Relaxed structures from a DFT study of an O vacancy near the interface of amorphous HfO2 on monolayer MoS2

They can include metastable forms and reference structures, such as a clean host or a free molecule. Learned potentials proposed many of the starting structures, and made any amorphous part.

A reaction's end (H10Hf46Mo16O95S32), relaxed in r2SCAN+rVV10:
199
Lattice="12.6898 0 0 0 10.9897 0 0 0 19.6023" pbc="T T T"
S 7.691 1.402 1.512
S 10.899 1.408 1.542
S 6.101 4.143 1.531
S 9.305 4.127 1.518
S 12.489 4.132 1.534
S 1.38 6.886 1.526
S 7.69 6.892 1.499
S 10.895 6.876 1.482
S 2.965 9.658 1.536
S 6.108 9.657 1.547
S 9.303 9.671 1.51
S 12.499 9.655 1.495
S 1.373 1.401 1.552
S 4.519 1.407 1.554
S 2.945 4.14 1.576
S 4.511 6.908 1.563
Mo 9.29 5.98 3.042
Mo 10.904 8.718 3.028
Mo 2.945 0.485 3.117
Mo 6.118 0.49 3.099
Mo 9.287 0.496 3.071
Mo 12.475 0.472 3.094
Mo 1.363 3.224 3.127
Mo 4.536 3.232 3.118
Mo 7.705 3.234 3.069
Mo 10.89 3.241 3.094
Mo 2.949 5.978 3.116
Mo 6.121 5.982 3.082
Mo 12.475 5.975 3.072
Mo 1.375 8.721 3.072
Mo 4.539 8.734 3.108
Mo 7.705 8.724 3.058
S 7.707 1.412 4.64
S 10.86 1.398 4.642
S 6.14 4.159 4.646
S 9.288 4.167 4.626
S 7.721 6.901 4.615
S 10.863 6.894 4.585
S 9.313 9.614 4.569
S 12.474 9.608 4.606
S 1.343 1.381 4.67
S 4.537 1.397 4.675
S 2.957 4.15 4.689
S 12.462 4.166 4.66
S 1.357 6.897 4.65
S 4.551 6.896 4.662
S 2.944 9.63 4.658
S 6.143 9.64 4.655
H 9.021 10.069 6.688
H 11.184 7.364 6.995
H 8.942 3.439 7.152
O 11.859 10.706 7.234
O 2.487 2.102 7.306
O 12.082 7.478 7.329
O 9.112 10.768 7.345
H 6.225 5.422 7.405
Hf 10.652 1.224 7.533
O 12.067 2.532 7.463
O 6.676 6.277 7.516
O 1.522 4.681 7.69
O 3.568 6.536 7.669
O 5.276 3.836 7.821
O 4.33 9.747 7.754
O 8.882 2.812 7.893
O 1.896 9.784 7.857
Hf 3.16 0.505 8.216
O 5.201 1.06 8.203
Hf 3.523 4.642 8.316
Hf 12.628 9.279 8.289
O 10.975 5.003 8.361
Hf 0.99 2.806 8.542
O 7.559 8.933 8.49
Hf 0.068 5.822 8.603
Hf 3.218 8.211 8.574
Hf 6.594 2.584 8.651
Hf 5.976 10.164 8.832
H 1.342 0.908 9.027
O 1.243 7.573 9.031
O 7.486 0.64 9.248
Hf 7.171 6.977 9.248
O 10.412 0.746 9.421
O 9.098 6.475 9.421
O 10.706 8.863 9.367
Hf 9.083 10.057 9.405
O 5.271 8.061 9.536
O 7.445 4.452 9.555
O 2.862 3.123 9.687
Hf 9.582 4.441 9.65
O 0.493 4.327 9.943
H 0.088 1.928 10.088
O 3.121 0.195 10.242
O 3.712 5.465 10.198
O 0.387 9.872 10.198
O 5.932 2.53 10.503
O 12.22 6.627 10.494
O 11.018 3.293 10.679
O 3.025 8.318 10.692
O 5.727 10.583 10.752
Hf 10.22 7.404 10.933
O 8.442 8.563 10.864
Hf 1.166 0.623 11.04
O 8.527 2.641 10.972
O 6.452 6.221 11.11
Hf 0.834 8.135 11.145
Hf 10.364 1.574 11.315
Hf 4.576 6.989 11.259
O 8.895 10.94 11.323
Hf 7.116 1.052 11.4
O 10.229 5.431 11.391
Hf 2.984 3.953 11.547
Hf 6.836 4.146 11.561
Hf 12.175 4.741 11.701
Hf 3.98 10.208 11.826
O 1.52 5.308 12.031
O 1.849 2.248 12.145
O 11.63 8.373 12.129
O 12.064 0.74 12.229
O 4.917 4.18 12.351
O 1.949 10.218 12.385
O 5.151 8.616 12.467
Hf 8.273 9.31 12.771
O 6.868 2.403 13.027
O 8.195 4.668 13.025
O 9.29 7.414 13.002
O 1.505 7.856 12.977
O 4.464 0.607 13.064
O 3.754 6.516 13.101
O 7.083 10.855 13.14
O 9.81 1.698 13.286
O 12.295 3.562 13.387
O 12.163 6.148 13.605
O 9.946 9.85 13.561
O 2.816 3.986 13.746
Hf 1.808 6.064 13.978
Hf 11.192 0.366 14.133
Hf 1.325 2.57 14.147
Hf 11.06 7.953 14.07
O 6.025 5.96 14.196
Hf 8.538 3.004 14.281
Hf 5.01 7.739 14.312
Hf 1.592 9.452 14.334
Hf 5.881 0.881 14.423
Hf 8.057 6.289 14.381
O 7.17 8.32 14.373
Hf 4.67 4.455 14.481
O 12.256 9.591 14.573
O 1.717 0.52 14.659
O 3.54 9.096 14.813
O 9.988 6.151 15.132
O 4.801 2.486 15.161
Hf 11.568 4.772 15.158
O 0.942 4.573 15.318
O 1.357 7.542 15.338
O 12.454 1.743 15.364
O 7.52 1.773 15.526
O 10.185 3.263 15.466
O 7.796 4.522 15.5
O 3.461 5.863 15.461
O 5.701 10.31 15.655
O 10.188 0.541 15.82
O 9.926 8.703 15.871
O 2.257 2.577 16.115
O 5.239 7.811 16.342
O 11.987 6.571 16.358
O 7.849 6.934 16.461
O 5.286 4.506 16.61
Hf 7.072 8.896 16.569
O 1.641 9.667 16.631
Hf 1.269 0.704 16.715
Hf 3.886 9.509 16.825
Hf 11.22 2.087 17.045
Hf 4.226 2.437 17.112
Hf 10.173 7.104 17.097
O 11.831 4.097 17.152
Hf 0.822 7.735 17.214
O 8.076 10.522 17.155
O 3.335 0.52 17.306
Hf 1.222 3.981 17.284
Hf 7.202 5.073 17.319
Hf 10.257 10.182 17.349
O 12.07 0.116 17.427
Hf 3.801 5.993 17.44
Hf 7.744 1.548 17.496
O 1.621 5.928 17.825
O 3.065 7.914 17.792
O 5.802 1.561 17.934
O 11.613 8.451 17.924
O 0.535 2.213 18.014
O 3.244 3.999 18.044
O 7.826 3.435 18.13
O 5.645 9.436 18.128
O 9.739 1.274 18.201
O 9.168 5.658 18.222
O 8.959 8.502 18.246
O 5.673 6.116 18.503
H 5.836 10.307 18.51
H 9.543 4.864 18.621
H 5.835 6.937 18.985
H 8.838 8.321 19.183
